Computed values

According to transition-state theory on HSE06-D3(BJ)//r2SCAN+rVV10, the reaction Si-H* + MoCl5 → Si-MoCl4* + HCl on low-cristobalite SiO₂(101) carrying 4.9 Si-H moieties per nm² (1.63 nm² supercell, gas pressure 10 Pa) (remark: r2SCAN+rVV10 missed its lab check on sticking probabilities; with estimated vibrations) has a log10 of the net rate per site in s⁻¹, ignoring competing reactions (150 °C) of -8.1, a log10 of the net rate per site in s⁻¹, ignoring competing reactions (250 °C) of -6.8, a log10 of the net rate per site in s⁻¹, ignoring competing reactions (350 °C) of -5.8 and a log10 of the net rate per site in s⁻¹, ignoring competing reactions (450 °C) of -5.1.